Simulation summary

orthorhombic U2Co3Si5 (Ibam)
functional: r²SCAN
average atomic basin volume of uranium from Bader analysis: 19.0 Å3
average atomic basin volume of cobalt from Bader analysis: 13.4 Å3
average atomic basin volume of silicon from Bader analysis: 13.9 Å3

BaPt4Au8 (I4/mmm)
functional: r²SCAN
average atomic basin volume of barium from Bader analysis: 22.3 Å3
average atomic basin volume of platinum from Bader analysis: 17.7 Å3
average atomic basin volume of gold from Bader analysis: 19.0 Å3